{"formula": "CaTaO2N (calcium tantalum oxynitride)", "sg": "Pmc21", "xc": "HSE06 with spin-orbit coupling where it matters, at 300 K", "electron density-of-states effective mass (HSE06) [m_0]": 0.76}
{"formula": "Nb2TaO6", "sg": "P42/mnm", "xc": "HSE06 with spin-orbit coupling where it matters, at 300 K", "remark": "without spin-orbit coupling", "electron density-of-states effective mass (HSE06) [m_0]": 1.50}
{"formula": "InGa3N4", "sg": "Cm", "xc": "HSE06 with spin-orbit coupling where it matters, at 300 K", "electron density-of-states effective mass (HSE06) [m_0]": 0.17}
{"formula": "TaZrN3", "sg": "Pnma", "case": "carriers: electrons", "xc": "HSE06 with spin-orbit coupling where it matters, at 300 K", "electron density-of-states effective mass (HSE06) [m_0]": 1.02}
{"formula": "ilmenite-type MgSnO3", "sg": "R-3", "xc": "HSE06 with spin-orbit coupling where it matters, at 300 K", "electron density-of-states effective mass (HSE06) [m_0]": 0.32}
{"formula": "MgAl2SiN4", "sg": "Pc", "xc": "HSE06 with spin-orbit coupling where it matters, at 300 K", "electron density-of-states effective mass (HSE06) [m_0]": 0.35}
{"formula": "Ca2ZnN2", "sg": "I4/mmm", "xc": "HSE06 with spin-orbit coupling where it matters, at 300 K", "electron density-of-states effective mass (HSE06) [m_0]": 4.84}
{"formula": "half-Heusler ScNiSb", "sg": "F-43m", "case": "carriers: electrons", "xc": "HSE06 with spin-orbit coupling where it matters, at 300 K", "electron density-of-states effective mass (HSE06) [m_0]": 2.09}